1. CuCr2S4 (I41/amd), +2% biaxial strain in the (001) plane: optB88-vdW total magnetic moment per atom 0.72 μB/atom; vs lab value: unstrained CuCr2S4 (normal spinel, Fd-3m): saturation moment per atom = 0.654 μB
2. Fe5Si (P-3m1, #164): LDA total magnetic moment per atom 1.61 μB/atom
3. Ni3Fe (P4/mmm, #123): GGA-PBEsol (remark: not the ground state) total magnetic moment per atom 0.08 μB/atom; vs lab value: Ni3Fe (Cu3Au type, Pm-3m): saturation moment per atom = 1.2 μB (0 K, ordered state)
4. Cu7W (Fm-3m, #225), constrained to the WRh7 lattice: PBEsol+SOC (remark: doubtful) total magnetic moment per atom 0.00 μB/atom
5. NiCo2Fe8Mn (Pmm2, #25), constrained to the MnFe8Pt2Ni lattice: r²SCAN total magnetic moment per atom 2.49 μB/atom
6. Pb2ZnRh4Fe (P4/mmm, #123): HSE total magnetic moment per atom 0.49 μB/atom
7. MnPtGa2 (P4/mmm): GGA-PBEsol (remark: not the ground state) total magnetic moment per atom 0.55 μB/atom
8. Al2Mn6O (P-3m1, #164): PBEsol+SOC total magnetic moment per atom 1.98 μB/atom
9. NiPdFeMn (P2/m, #10): optB88-vdW (remark: not the ground state) total magnetic moment per atom 1.80 μB/atom
10. Ru3UB2 (P6/mmm, #191): LDA total magnetic moment per atom 0.20 μB/atom
11. PdNi4In (P-6m2): MS-B86bl total magnetic moment per atom 0.24 μB/atom
12. MnLaSbO6 (P312, #149), (0001) biaxial strain, ε = -1%: GGA-PBEsol total magnetic moment per atom 0.33 μB/atom
13. TaHf2TiO8 (C222, #21): r²SCAN (remark: not the ground state) total magnetic moment per atom 0.08 μB/atom
14. MoZr3Se6 (R-3, #148): GGA-PBEsol total magnetic moment per atom 0.10 μB/atom
15. Li2ErLaSi2 (P-3m1, #164): r²SCAN total magnetic moment per atom 0.50 μB/atom
16. Pt3Fe2Mo (P4/mmm, #123), (001) biaxial strain, ε = -2.4%: GGA-PBEsol total magnetic moment per atom 1.04 μB/atom
17. Ni4MnY2P3 (P-4m2, #115): r²SCAN total magnetic moment per atom 0.39 μB/atom
18. TaTiVO6 (P4_2nm, #102): WC total magnetic moment per atom 0.22 μB/atom
19. Ni4P2O9 (Pnma): r²SCAN total magnetic moment per atom 0.53 μB/atom
20. Zn3Pt2Ce (P6/mmm, #191), (0001) biaxial strain, ε = -1%: GGA-PBEsol (remark: doubtful) total magnetic moment per atom 0.08 μB/atom
21. PtFe7 (Pmmm, #47), constrained to the Fe7Ni lattice: r²SCAN total magnetic moment per atom 2.44 μB/atom
22. Ni5Co (P4/mmm, #123), (001) biaxial strain, ε = +0.5%: HSE03 total magnetic moment per atom 1.00 μB/atom
23. RhPbF6 (R-3m, #166): GGA-PBEsol total magnetic moment per atom 0.12 μB/atom
24. Cu4Ni3Co (Cmm2, #35): r²SCAN total magnetic moment per atom 0.44 μB/atom
25. In2PbFeCl6 (R-3), -2.4% uniaxial strain along [11-20], other dimensions held: r²SCAN total magnetic moment per atom 0.40 μB/atom
26. GdCdAsO (P4/nmm), on the lattice of GdZnAsO: GGA-PBEsol total magnetic moment per atom 1.75 μB/atom
27. NiTa8C4S8 (R-3m, #166): r²SCAN total magnetic moment per atom 0.08 μB/atom
28. Sn3Pt12Cr (P4/mmm, #123), constrained to the CrNi12Sn3 lattice: GGA-PBEsol total magnetic moment per atom 0.17 μB/atom
29. HMnOBr (Pmc2_1, #26), constrained to the HMnOCl lattice: HSE total magnetic moment per atom 0.00 μB/atom
30. CrZn3Se4 (P-43m), spins alternating (001) planes: HSE total magnetic moment per atom 0.00 μB/atom
31. Sn2Rh2U (I4/mmm, #139): HISS (remark: not the ground state) total magnetic moment per atom 0.00 μB/atom
32. CmO2 (Fm-3m, #225), (111) biaxial strain, ε = -1%: EV93 total magnetic moment per atom 2.00 μB/atom